The reaction Si-H* + Si2H6 → Si-SiH3* + SiH4 (ligand exchange on a hydrogen-ended surface) on Si(100)-(2×1), with one H on each dimer atom (1.18 nm² cell) was studied in HSE06-D3(BJ)//r2SCAN+rVV10 with a ωB97M-V cluster correction (remark: not checked against measurements), where its barrier height ΔE‡ referenced to the adsorbed reactant state equals 2.60 eV, its ΔE‡ relative to separated reactants equals 2.09 eV, its reverse energy barrier from the product state before desorption equals 2.67 eV and its overall activation energy (maximum energy increase from any state to any later state, including desorption) equals 2.60 eV.